{"compound": "Ge₂Rh₂Tb", "space_group": "I4/mmm, tetragonal", "method": "r2SCAN", "modulus of rigidity (G) [GPa]": 72.4, "Young's modulus of elasticity [GPa]": 187}
{"compound": "α-O₄Sr₂V", "space_group": "I4/mmm, tetragonal", "method": "r2SCAN+U", "modulus of rigidity (G) [GPa]": 74, "Young's modulus of elasticity [GPa]": 186}